| Crystal | Symmetry | Method | Resistivity times mean free path, ρλ (along c) [10⁻¹⁶ Ω m²] |
|---|---|---|---|
| PtAgCu | I4mm, No. 107 | DFT (r2SCAN) | 12.28 |
| SrAg3Si2 | P6/mmm | DFT (PBEsol) | 11.36 |
| LaPtGe2Si | I4mm, No. 107 | DFT (PBEsol) | 38.86 |
| Au5Ag | P-62m, No. 189 | DFT (PBEsol) | 9.035 |
| AgAu2InSb2 | P-4m2, No. 115 | DFT (r2SCAN) | 19.52 |
| MgRh2PtB | P4/mmm, No. 123 | DFT (r2SCAN) | 13.14 |
| Lu2CuAl3 | P3m1 | DFT (r2SCAN) | 49.30 |
| Ti2PtPdGa2 | P-6m2, No. 187 | DFT (r2SCAN) | 4.784 |